C5H6(a) → C5H5(a) + H(a) on HfN(100) (Hf/N-terminated) by r2SCAN+rVV10//rev-vdW-DF2 (remark: not checked against measurements; the program warned about an electronic state) → reaction energy (each species adsorbed separately) -0.62 eV
loss of one Cl atom from adsorbed SiBrCl2 to the surface, forming SiBrCl* and Cl*, on Si-terminated Mo3Si(110) by optB88-vdW//rev-vdW-DF2 (remark: not checked against measurements) → reaction energy (each species adsorbed separately) 0.15 eV
Si0.5Ge0.5(100)-(2×1):H (1 H per dimer atom), reaction Si-H* + HfCl4 → Si-Cl* + HfHCl3, 1.22 nm² periodic slab model by rev-vdW-DF2//r2SCAN+rVV10 (remark: not checked against measurements; one random arrangement of the alloy) → reaction energy (from the separated reactants to the adsorbed products) 0.55 eV, reaction energy (from the separated reactants to the separated products) 1.10 eV, desorption energy of the gaseous product 0.56 eV
reaction MoCp(CO)2* → MoCp(CO)* + CO* on Mo(111) by optB88-vdW//rev-vdW-DF2 (remark: this method puts whole depositions too far uphill) → reaction energy (each species adsorbed separately) -0.15 eV
clean (0001) surface of ruthenium, reaction Al(iBu)3 → C12H26Al* + H* (by C-H scission; Al(iBu)3 = triisobutylaluminium), 1.57 nm² periodic slab model by rev-vdW-DF2//r2SCAN+rVV10 (remark: not checked against measurements) → reaction energy (from the separated reactants to the adsorbed products, with the surface annealed) -2.97 eV
wurtzite-structure (B4) CoO(0001) with 5.7 bridging OH per nm², standing in for the native oxide of cobalt, reaction O-H* + SiMe3(NMe2) → O-SiMe3* + HNMe2 (SiMe3(NMe2) = (dimethylamino)trimethylsilane), 1.40 nm² periodic slab model by r2SCAN+rVV10 (remark: not checked against measurements) → reaction energy (from the separated reactants to the adsorbed products) -1.32 eV, reaction energy (from the separated reactants to the separated products) -0.82 eV, desorption energy of the gaseous product 0.49 eV
H-transfer step from adsorbed CHCH2OH to the Ir(111) surface, CHCH2OH* → CCH2OH* + H* by optB88-vdW//rev-vdW-DF2 (remark: not checked against measurements) → reaction energy (each species adsorbed separately) -0.39 eV
2×1-reconstructed Si(001), otherwise H-terminated, reaction SiHCl* → Si* + HCl(g) (elimination from an adsorbed fragment; the group's Cl leaves with one of its own H atoms) bridging neighbouring atoms of two dimers in one row (Si and Si), 2.36 nm² simulation cell by rev-vdW-DF2//r2SCAN+rVV10 (remark: not checked against measurements; the reference surface relaxed to a lower form) → reaction energy (to the separated products) 2.07 eV, reaction energy (to the adsorbed products, before desorption) 1.87 eV, desorption energy of the gaseous product 0.20 eV